Calculated properties

At the HSE06+SOC level, electrons in Sn2IF3 in Cmcm shows a 900 K Seebeck coefficient when doped to 1e+18 carriers per cubic centimeter of -719 μV/K, a 900 K Seebeck coefficient when doped to 1e+19 carriers per cubic centimeter of -521 μV/K, a 900 K Seebeck coefficient when doped to 1e+20 carriers per cubic centimeter of -326 μV/K and a 900 K Seebeck coefficient when doped to 1e+21 carriers per cubic centimeter of -147 μV/K.